With r2SCAN ΔSCF, we obtain for Si on Ga's site next to Zn on Ga's site in InGaZnO4 [P2/m] (Ga and Zn ordered in rows, charge 0, atom: Si with 4 O at 1.64 to 1.68 Å, part of the defect) (remark: such values missed their lab check; the frozen core may make Si's shifts 10 to 20% too large) a Si 2p BE shift referenced to the silicon-on-gallium defect with charge +1 of -0.50 eV, a Si 2p initial-state CLS vs. Si_Ga (q = +1) of -0.51 eV and a final-state screening term in ΔE_B(Si 2p) relative to Si_Ga(q = +1) of 0.01 eV.

Calculations on an Li atom inserted into amorphous SiO2 (charge +1, Fermi level at mid-gap, mean over cells' lowest sites) with PBEsol on r2SCAN geometries (remark: not checked against measurements; a learned potential made the glass) yield a formation energy with μ_Li = E(bulk Li) of -1.70 eV and an incorporation energy relative to an isolated Li atom of -3.38 eV.

Calculations on a (100) slab in vacuum with 5 cation layers cleaved from bulk α-PbO2-type GeO2 (space group Pbcn) (indexed on a 4.3 × 5.3 × 4.8 Å cell, bare) with LDA on r2SCAN+rVV10 geometries (remark: not checked against measurements) yield a surface energy (mean of both faces) of 1.92 J/m², a formation energy from the bulk rutile polymorph (P42/mnm) of 699.5 meV per cation, an excess energy of the underlying bulk polymorph over bulk rutile (P42/mnm) of 91.3 meV per cation and an absolute vacuum-level difference between the two surfaces of 0.01 eV.

With PBE0-D3(BJ)//ωB97X-D3(BJ), we obtain for gaseous B(vinyl)3 (name: trivinylborane) (remark: not checked against measurements) a vertical ionization energy of 9.45 eV, an adiabatic ionisation energy of 8.74 eV, a VEA of 0.63 eV, an EA_adiab of 0.85 eV and a VDE (anion) of 0.86 eV.

With DD-PBE0 on HSE06 geometries, we obtain for a substitutional palladium impurity in diamond cubic silicon (charge -1, spin 1/2, about C1 symmetry, nucleus: Si with 3 Si at 2.34 to 2.37 Å and 1 Pd at 2.35 Å, 2.35 Å from the atom with the most spin) (remark: not the lowest state that a search found; the ground state is unsure) a site spin magnetisation (Voronoi-cell integration) of 0.167 electrons.

Calculations on the gas-phase reaction V(NtBu)(NH2)3 → V(NtBu)(NH2)2 + NH2 with CCSD(T)//PBE0-D3(BJ) (remark: not checked against measurements) yield a reaction enthalpy for bond cleavage at 298 K of 322.4 kJ mol⁻¹.

Calculations on an In atom (with a share of the trapped electrons; neighbours O at 2.15 and 2.18 Å; nearest metal Zn at 2.85 Å; 1.23 Å from the defect) at an O vacancy (charge 0; the missing O was bonded to 1 In and 3 Zn; nearest metals In at 1.2 Å, Zn at 2.0 Å, Zn at 2.4 Å, Zn at 2.8 Å and Zn at 3.3 Å) in amorphous 3:1:1 indium-gallium-zinc oxide with r²SCAN (remark: such values missed their lab check, which had only other elements; a learned potential made the glass; the sign means little, as η is near 1) yield a C_Q(¹¹⁵In) of 443 MHz and a quadrupolar asymmetry parameter η_Q of 0.94.

With ωB97M-V//PBE0-D3(BJ), we obtain for the gas-phase reaction Ru(MeCp)(dmpd) + H2 → Ru(MeCp)H + Hdmpd (dmpd: 2,4-dimethylpentadienyl) (remark: not checked against measurements; the saddle lies below the separated products; oxidative addition wasn't searched) an enthalpy of activation at 298 K (one step, relative to separated reactants) of 190.2 kJ mol⁻¹, a ΔG‡ (298 K, 1 bar), one step, relative to separated reactants of 225 kJ mol⁻¹, a ΔG‡ (500 K, 1 bar), one step, relative to separated reactants of 250 kJ mol⁻¹ and a ΔG‡ (700 K, 1 bar), one step, relative to separated reactants of 276 kJ mol⁻¹.

With LAK on r2SCAN geometries, we obtain for an In atom (neighbours O at 2.12, 2.15, 2.19, 2.20 and 2.25 Å; nearest metal In at 3.17 Å; 4.87 Å from the defect) at an O vacancy (charge +1; the missing O was bonded to 3 In; nearest metals In at 1.9 Å, In at 2.1 Å, In at 2.2 Å, Zn at 3.5 Å and Zn at 3.6 Å) in amorphous In-Zn-O with In:Zn = 2:1 (remark: a learned potential made the glass; the structure isn't a minimum in HSE06; it may ionize in a larger cell; this form is never the stable one in HSE06) an atomic s spin population ρ_s in the PAW sphere of 0.003 electrons, a p component of the local spin magnetization in the PAW sphere of 0.001 electrons and a spin-up minus spin-down d occupation in the atom's PAW sphere of 0.000 electrons.

With r2SCAN-D4/SMD//B3LYP-D4, we obtain for HF-assisted hydrolysis of the Si–O bond in the SiO2 cluster model Si(OH)3-OSiH3 in aqueous solution (3 further explicit waters, etchant at 1 mol/L, associative path) (remark: this method missed its lab check) a Gibbs free energy barrier at 25 °C (largest rise from the reactants or any preceding minimum) of 76.5 kJ mol⁻¹ and a per-bond log10 TST rate (rate in s⁻¹) for 1 M etchant at T = 25 °C of -0.6.

With PBE0-D3(BJ)//ωB97X-D3(BJ), we obtain for the gas-phase dissociative electron attachment e⁻ + BMeI → BI⁻ + CH3 (remark: not checked against measurements) a 0 K thermochemical limit for the reaction of 2.51 eV.

With RPBE, we obtain for Bi/Ni(111) (single adatom) a shortest interatomic distance to Ni at the top of the lowest hopping barrier of 2.52 angstrom, an adatom z coordinate at the saddle point of the easiest hop, with the clean surface's topmost atom at z = 0 of 2.10 angstrom, a Bader charge in the transition state (TS) of the easiest hop of 0.29 e and a magnitude of the Hirshfeld atomic spin population N↑ − N↓ of the adatom at the easiest hop's saddle point of 0.01 μB.